Al6Si5 in No. 167
functional: DFT (r2SCAN)
volume: 19.2 Å³/atom

C10H5ClO3 in P-1
functional: r²SCAN+D3(BJ)
lattice constant a: 3.800 Å
lattice constant b: 5.876 Å
lattice constant c: 18.26 Å
density: 1.710 g/cm³
mean distance to the nearest neighbour: 1.216 Å

Cl6Mo in No. 162
functional: DFT (LDA)
calculated smallest direct gap: 0.938 eV

AgBiCa2S4 in No. 10
functional: AM05
remark: doubtful
mean electron effective mass: 0.32 m_e